First-principles data

amorphous SiO2 with 4.1 OH per nm², reaction [C2H5O]* + MoO2Cl2 → Cl* + [C2H5O]MoO2Cl at a full inhibitor layer of ethanol (bound by EtOH + OH* → C2H5O* + H2O; 3.4 per nm²), 1.45 nm² cell by rev-vdW-DF2//r²SCAN+rVV10 (remark: not checked against measurements; one patch of a glass that a learned potential made; the slab has a lower form) → reaction energy (from the separated reactants to the adsorbed products) 0.21 eV, reaction energy (from the separated reactants to the separated products) 0.42 eV
trimethylchlorosilane adsorbed on clean RuAl(110), coverage 1.00 per nm², reacted: split into SiC2H6 (on Ru), CH3 (on Ru) and Cl (on Al and Ru), 1 Si-C and 1 Si-Cl bonds opened by r²SCAN+rVV10 (remark: this method missed its lab check; other products may be lower) → reactive adsorption energy from the gas (negative if exothermic) -2.15 eV
the reaction Rh(CO)2* → Rh(CO)* + CO* on Si-terminated MnP-type RhSi(011) (axes b < a < c) by rev-vdW-DF2 → Rh-C distance in the transition state (breaking bond) 2.52 Å, magnitude of the transition state's imaginary frequency (rigid slab) 91 cm-1, net Bader charge on the adsorbate in the transition state -0.60 e, zero-point correction to the forward barrier -0.02 eV
bixbyite indium sesquioxide [#206], H in an interstitial position, charge +1, no free-carrier scattering by HSE06 (partly with r²SCAN force constants) + T-matrix and Boltzmann transport (remark: the same calculation in r2SCAN missed its lab check on dopants that give free carriers; the defect's scattering is probably a little low) → lattice thermal conductivity at 300 K (1e17 defects/cm³) 12.8 W/(m K), lattice thermal conductivity at 300 K (1e18 defects/cm³) 12.8 W/(m K), lattice thermal conductivity at 300 K (1e19 defects/cm³) 12.7 W/(m K), lattice thermal conductivity at 300 K (1e20 defects/cm³) 12.2 W/(m K), lattice thermal conductivity at 300 K (1e21 defects/cm³) 9.71 W/(m K)
the reaction HCOOH* → CHOH* + O* on Mo(110) precovered with 1.7 PhEt per nm², 1.75 nm² cell, PhEt: ethylbenzene by harmonic transition-state theory on optB88-vdW//rev-vdW-DF2 (remark: the same calculation in rev-vdW-DF2 missed its lab check on clean surfaces' barriers; the search may have missed a lower arrangement of the layer; any barrier to entering the layer is left out) → log10 of the reaction probability per collision from the gas (300 °C, if the layer doesn't block it) 0.0
Ge(100)-(2×1):H,OH (one of each per dimer, OH at the same end of every dimer in a row), band of the N-C stretch of CH3 bonded to N (mixed with the skeletal bend at Hf bonded to three N and O; N-C stretch of CH2 bonded to C and N; the higher in wavenumber of 2 such; 3 modes per cell) at the reacting site after the step O-H* + Hf(NEtMe)4 → O-Hf(NEtMe)3* + HNEtMe, 1.3 nm² cell by DFT (PBEsol) (remark: not checked against measurements; the product may have lower forms) → infrared intensity (per cell, field normal to the surface) 34 km/mol
Ga-O bond breaking by acid hydrolysis (H3O⁺, aqueous) in the GaF2(H2O)-OGa(OH)2(H2O) cluster model of Ga2O3, 3 further explicit waters, etchant at 1 mol/L, hydrolysis by LC-ωPBE-D3(BJ)/SMD//B3LYP-D4 (remark: this method missed its lab check; the metal has fewer neighbors than in many solids, so may react far more easily than its film; the metal may hold too few waters; ωB97M-V's barriers on metals are below measured ones; forms with a further bridge, which can be much lower, were left out) → Gibbs energy barrier at 25 °C (largest rise from the reactants or any minimum reached first) 36.7 kJ/mol, log10 of the Eyring rate per bond in s⁻¹ (25 °C, 1 mol/L of etchant) 6.4
sinoite (disilicon dinitride oxide), N-on-O antisite adjacent to an O vacancy, charge 0, spin 1/2, about Cs symmetry, nucleus: Si with 4 N at 1.69 to 1.73 Å, 1.69 Å from the atom with the most spin, mean of 2 alike by PBEsol on HSE06 geometries (remark: the isotropic part lacks core polarization) → isotropic ²⁹Si hyperfine coupling a 25.0 MHz, axial ²⁹Si hyperfine coupling b (A∥ = a + 2b) -1.10 MHz
monoclinic HfO2 [P21/c], W on Hf's site, charge +1, spin 1/2, about C1 symmetry, nucleus: W with 7 O at 1.91 to 2.21 Å, part of the defect and with the most spin by HSE06 hybrid DFT (remark: transition-metal guests' couplings missed their lab check; much of the isotropic part may be the PAW potential's error; the PAW potential made test molecules' isotropic parts too large; the orbital term is left out, and may be large; the isotropic part lacks core polarization; in a test radical the isotropic part was over 25% off the all-electron value) → principal ¹⁸³W hyperfine value (smallest in size) -99.8 MHz, principal ¹⁸³W hyperfine value (middle in size) -197 MHz, principal ¹⁸³W hyperfine value (largest in size) -228 MHz
2H-MoS2 [P63/mmc], interstitial Ta by r²SCAN+rVV10 → distance from the Ta atom to its nearest neighbour, S (charge +3) 2.45 Å, distance from the Ta atom to its nearest neighbour, S (charge +2) 2.47 Å
rock salt AlN with Mg on 12.5% of the cation sites and Si on 12.5% of the cation sites, stress-free, one quasi-random Al36Mg6Si6N48 cell by r²SCAN+rVV10 → mean Bader charge of Al 2.54 e, mean Bader charge of Si 3.14 e, mean Bader charge of Mg 1.71 e, mean Bader charge of N -2.51 e
ScHCl + Cl channel of gas-phase ScHCl2 dissociation by B2GP-PLYP-D3(BJ)//ωB97X-D3(BJ) (remark: not checked against measurements) → bond dissociation energy at 0 K 5.25 eV
adsorbate-free Ru(0001), gain peak (mostly the C-H stretch of CH3 bonded to N; the highest in wavenumber of 4 such) in the infrared difference spectrum (after less before, reacting groups only, field normal to the surface, 20 cm-1 line width) of the step Hf(NMe2)4 → Hf(NMe2)3* + NMe2*, 1.0 nm² cell by r²SCAN+rVV10 (remark: not checked against measurements; the product may have lower forms) → infrared intensity gained (per cell, as that of one line of the same height) 1.6 km/mol
CoSi2 [Fm-3m], fluorite-type structure, in uniaxial strain normal to (100), lateral lattice held by r2SCAN meta-GGA (remark: run without spin, though a magnetic state lies lower at the highest stress; past the first instability in r2SCAN) → stiffness of the softest long-wavelength acoustic wave (at 27% tensile strain) 34.0 GPa, stiffness of the softest long-wavelength acoustic wave (at 30% tensile strain) 39.4 GPa, stiffness of the softest long-wavelength acoustic wave (at 33% tensile strain) 36.9 GPa, stiffness of the softest long-wavelength acoustic wave (at 39% tensile strain) 21.2 GPa
one Bi atom on free-standing pristine monolayer 1T-PtS2, at the transition state for passing through by r²SCAN+rVV10 → deformation energy of the sheet 6.91 eV
monoclinic gallia, Sb substituting for Ga, octahedral Ga site, charge +2, no free-carrier scattering, 1e20 defects/cm³, axes b < c < a by PBEsol (partly with r²SCAN force constants) + T-matrix and Boltzmann transport (remark: the same calculation in r2SCAN missed its lab check on dopants that give free carriers; the defect's scattering is probably a little low) → lattice thermal conductivity at 300 K (along a) 11.8 W/(m K), lattice thermal conductivity at 300 K (along b) 19.3 W/(m K), lattice thermal conductivity at 300 K (perpendicular to a and b) 15.5 W/(m K)
gaseous Ga(Me-amd), name: (N,N'-dimethylacetamidinato)gallium by CCSD(T)//ωB97X-D3(BJ) (remark: not checked against measurements; the ion is at best metastable; a dipole-bound anion wouldn't show in this basis) → adiabatic electron affinity (the anion is rearranged) -0.21 eV
near-interface oxygen vacancy in a-HfO2/a-InGa3Zn2O8, 0.2 Å into the amorphous HfO2 from interface 1, total charge 0, reaction: the O vacancy + H2 → 2 H on its cations by r²SCAN + harmonic transition-state theory (remark: one path at one site in one model; the products have a lower arrangement; only H's modes are counted, with one too many at the saddle; no tunnelling; not checked against measurements) → kinetic isotope effect on the reverse rate, hydrogen over deuterium (at 125 °C) 1.7, kinetic isotope effect on the reverse rate, hydrogen over deuterium (at 400 °C) 1.2
Cu (copper) [#225], vacancy-mediated jump of one Rh solute atom into an adjacent vacant Cu site, 2.53 Å jump with fractional vector 0, 0.5, 0.5 by LAK + a wind-force scattering model (remark: the same calculation in r2SCAN missed its lab check) → electron-wind coefficient K, the wind's effective charge times the resistivity (negative if pushed along the electron flow) (current along the jump) -342 μΩ cm
gas-phase dissociative ionization e⁻ + nBuSH → nPr⁺ (rearranged) + CH2SH + 2 e⁻, parent molecule: 1-butanethiol by CCSD(T)//ωB97X-D3(BJ) (remark: not checked against measurements) → thermochemical threshold energy at 0 K 10.79 eV
the gas-phase reaction Mo(N(CH3)2)4 + SiH3OH → Mo(N(CH3)2)3(OSiH3) + HN(CH3)2, second reactant: a molecular model of a lone silanol, in its smallest model; surface modeled: silica by ωB97X-D3(BJ) → Mo-N distance (reacting bond in the first reactant) 1.93 Å, Mo-N Mayer bond order (reacting bond in the first reactant) 0.96, Hirshfeld charge on the Mo in the first reactant 0.64 e, H-O distance (reacting bond in the second reactant) 0.96 Å, H-O Mayer bond order (reacting bond in the second reactant) 0.94
β-Si3N4(0001) with 6.0 NH2/nm² and 6.0 NH/nm², band of the bend of NH bonded to two Si (the higher in wavenumber of 2 such; one mode per cell) at the reacting site before the step N-H* + SiMe2(NMe2)2 → N-SiMe2(NMe2)* + HNMe2, 1.5 nm² cell by rev-vdW-DF2 (remark: not checked against measurements) → infrared intensity (per cell, field normal to the surface) 8.3 km/mol
gas-phase reaction SiCl(OH)3 → SiCl(OH)2 + OH by ωB97M(2)//PBE0-D3(BJ) (remark: not checked against measurements) → bond dissociation enthalpy at 298 K 565.3 kJ/mol
formation of the SeCl⁺/Cl⁻ ion pair in electron collisions with free SeCl2 molecules by PBE0-D3(BJ)//ωB97X-D3(BJ) (remark: not checked against measurements) → thermochemical threshold energy at 0 K 8.27 eV